Simulation summary

vacant O site in amorphous In–Zn oxide (In:Zn = 1:3), 153-atom sample no. 2 | r²SCAN + transition-state theory (remark: a learned potential made the glass; not checked against measurements) | log10 of the diffusivity's Arrhenius prefactor in cm²/s (charge +2, 100 to 400 °C) -0.1
oxygen vacancy in amorphous indium–gallium–zinc oxide (In:Ga:Zn atomic ratio 5:1:6), 162-atom sample no. 3 | DD-PBE0 + transition-state theory with r²SCAN prefactors (remark: a learned potential made the glass; not checked against measurements; corrected for the glass's own relaxation) | log10 of the diffusivity's Arrhenius prefactor in cm²/s (charge +2, 100 to 400 °C) -2.4
hydrogen interstitial (H_i) in a-In-Ga-Zn-O with In:Ga:Zn = 1:4:1, 174-atom sample no. 8 | r²SCAN + transition-state theory (remark: a learned potential made the glass; the activation energy is too high, to judge by measurements) | log10 of the diffusivity's Arrhenius prefactor in cm²/s (charge +1, 100 to 400 °C) -0.2
interstitial H in non-crystalline In-Zn oxide of metal ratio In:Zn = 1:5, 150-atom sample no. 4 | HISS + transition-state theory with r²SCAN prefactors (remark: a learned potential made the glass; the activation energy is too high, to judge by measurements) | log10 of the diffusivity's Arrhenius prefactor in cm²/s (charge +1, 100 to 400 °C) -3.0
interstitial H in amorphous In-Ga-Zn oxide (In:Ga:Zn = 2:3:1), 174-atom sample no. 8 | DD-PBE0 + transition-state theory with r²SCAN prefactors (remark: a learned potential made the glass; the activation energy is too high, to judge by measurements) | log10 of the diffusivity's Arrhenius prefactor in cm²/s (charge +1, 100 to 400 °C) -1.2
interstitial H in amorphous In-Ga oxide (In:Ga = 1:5), 180-atom sample no. 2 | DD-PBE0 + transition-state theory with r²SCAN prefactors (remark: a learned potential made the glass; the activation energy is too high, to judge by measurements) | log10 of the diffusivity's Arrhenius prefactor in cm²/s (charge +1, 100 to 400 °C) -1.8